First-principles data

With HSE06 on r²SCAN+rVV10 geometries, we obtain for rock salt Al0.75Sc0.25N with P on 8.33% of the anion sites (stress-free, one quasi-random Al36Sc12P4N44 cell) (remark: this method missed its lab check) a calculated band gap E_g (counting any defect levels) of 1.98 eV.

Calculations on wurtzite GaN alloyed with Sb at 33.3% of the cation sites (zero pressure, one Ga₃₂Sb₁₆N₄₈ SQS) with DFT (r2SCAN) (remark: the same calculation in HSE06 missed its lab check) yield a calculated band gap E_g (counting any defect levels) of 0.92 eV.

With DD-PBE0 on r²SCAN+rVV10 geometries, we obtain for LaAlO₃ (perovskite) (biaxially strained (110) film, ε = +2%, space group C2/c) (remark: not checked against measurements) a calculated band gap E_g of 5.49 eV.

With r²SCAN+rVV10, we obtain for ZrO₂ (polar orthorhombic Pca2₁) doped with Sc on 6.25% of the cation sublattice and charge-balanced by vacancies on 1.56% of O sites ((001) film, +3% epitaxial strain, one Zr₃₀Sc₂O₆₃ SQS supercell) (remark: not checked against measurements) a calculated band gap E_g (counting any defect levels) of 3.81 eV.

Calculations on HfO₂ (polar orthorhombic Pca2₁) doped with Be on 9.38% of the cation sublattice and charge-balanced by vacancies on 4.69% of O sites (stress-free, one Hf₂₉Be₃O₆₁ SQS, most favourable unconstrained ferroelectric reversal path identified in a cell of 32 f.u.) with HSE06 on r²SCAN+rVV10 geometries (remark: the polar phase is strongly distorted; a more distorted form of the stress-free polar phase is lower) yield a calculated band gap E_g (at the transition state) of 5.18 eV.

With r²SCAN+rVV10, we obtain for La-doped m-HfO₂ (space group P21/c), 6.25 cat.% La, with 1.56% compensating and 3.12% uncompensated vacancies on the O sites (zero pressure, one Hf₃₀La₂O₆₁ SQS) (remark: not checked against measurements) a calculated band gap E_g (counting any defect levels) of 0.69 eV.

Calculations on polar orthorhombic Hf₀.₂₅Zr₀.₇₅O₂ (S.G. 29, Pca21), 3.12% O site vacancies, uncompensated (zero pressure, one Zr₂₄Hf₈O₆₂ SQS) with hybrid DFT (HSE06) (remark: not checked against measurements) yield a calculated band gap E_g (counting any defect levels) of 2.19 eV.

Calculations on Lu-substituted GaN in the zinc blende structure, with a Lu cation site fraction of 50% (zero pressure, one Ga₂₄Lu₂₄N₄₈ SQS) with DFT (LDA) (remark: the same calculation in HSE06 missed its lab check) yield a calculated band gap E_g (counting any defect levels) of 2.06 eV.